Computed values

With ωB97X-D3(BJ), we obtain for gaseous ReO3Br⁻ (doublet, anion of: bromotrioxorhenium) a maximum O–Re–O valence angle of 116 °.